{"compound": "CaCrP2O7", "space_group": "P-1", "system": "species: O2", "method": "r²SCAN+U", "energy released on O2 uptake [eV per molecule]": 6.34, "first-step O2 uptake by mass [%]": 3.0}